DFT results

formula	space group	case	functional	remark	density of states N(E) averaged over approximately E_F ± 0.4 eV [states/eV per atom]
Ru3RhAl4	Im-3m	Pt substituting for Rh, 1 in 4	PBEsol	-	0.632
Ti₄CN₃	R3̄m	-	PBEsol	-	0.361
InSn	Pm-3m	-	PBEsol	doubtful	0.419
α-AuSe	C2/m	P substituting for Se (site 1 of 2), 1 in 12	rVV10	-	0.266
KPb₂	Fd3̄m	Pbᵢ× center, calculated in a cell of 24 atoms	PBEsol	doubtful	0.418
TiPt₃Si₄	Pm	As_{Si} center (site 1 of 4), on 1 of 16 sublattice sites	PBEsol	-	0.502
rock-salt HfC	Fm-3m	neutral C vacancy, 32-atom cell	PBE	-	0.189
WMo₂	C2/m	Pb_{Mo} center (next to 4 Mo and 4 W), 6.25% Pb-doped	r²SCAN	-	0.526